Simulation summary

Crystal & Space group & System & Method & Remark & C K-edge E0 (first inflection, FCH) [eV] & Position of the first C K-edge XANES peak (full core hole) [eV] & Position of the carbon K-edge absorption maximum in the full core-hole (FCH) approximation [eV] \\
\hline
orthorhombic Cr2Mn4GeSiC2 & Amm2 & element: C, hole: whole & r2SCAN, with a whole hole & may be 1 to 2 eV off in a magnet with no gap & 282.5 & 285.0 & 285.0 \\